Calculated properties

Within r2SCAN+DMFT at 600 K with a fixed double counting, GaGe5Mn6Tm (space group Cmm2, orthorhombic) is found to have a relative resistivity variation (assumed scattering rate 1/τ → 0.1/τ) of 1 %, a thermoelectric power factor S²σ of the paramagnetic phase at 600 K from DMFT of 0.1 μW/(cm K²) and an electronic thermal conductivity κ_e in the paramagnetic state at 600 K from DMFT of 6.6 W m-1 K-1.

BaGe2TeSe4 (space group I4122) was studied in G0W0 from r2SCAN (with r2SCAN's spin-orbit coupling added), where its calculated E_g^dir (G0W0+SOC) equals 2.09 eV and its calculated G₀W₀+SOC gap difference E_g(direct) − E_g(fundamental) equals 0.00 eV.

HfMoSe3Te (space group P-3m1, trigonal) was studied in rev-vdW-DF2, where its V/N equals 24 Å^3/atom.

Al32O47 (space group C2, monoclinic) (wavelength: 193, thickness: 2000, diameter: 50, bias: 3, gap: HSE06, bands: hse06) was studied in HSE06, without spin-orbit coupling, where its calculated energy gap of the photodiode's absorbing layer equals 5.33 eV.

Within r2SCAN+rVV10, CsGeTe2 (space group P21/c, monoclinic) is found to have a G of 8 GPa and a Young's modulus (Y) of 19 GPa.

Within r2SCAN meta-GGA, zircon-type scandium orthoarsenate is found to have a V/N of 12 Å^3/atom.

Sr4YRh5Al20Si10 (space group P4/m) was studied in Meep, on r2SCAN, where its WGP ER (λ = 365 nm) equals 35.0 dB and its wire grid polarizer transmission (365 nm) equals 65 %.

Within r2SCAN meta-GGA, AuGaO2 (space group R-3m, rhombohedral) is found to have a r2SCAN electronic dielectric constant of 7.34.